Calculated properties

gaseous BBr3(CO), name: tribromo(carbonyl)boron
functional: binary-encounter-Bethe (BEB) theory on G0W0 levels//ωB97X-D3(BJ)
remark: not checked against measurements
Maxwellian-averaged ionization rate coefficient at an electron temperature of 2 eV: 5.4e-16 m³/s
Maxwellian-averaged ionization rate coefficient at an electron temperature of 3 eV: 4.5e-15 m³/s
Maxwellian-averaged ionization rate coefficient at an electron temperature of 5 eV: 2.8e-14 m³/s
Maxwellian-averaged ionization rate coefficient at an electron temperature of 10 eV: 1.4e-13 m³/s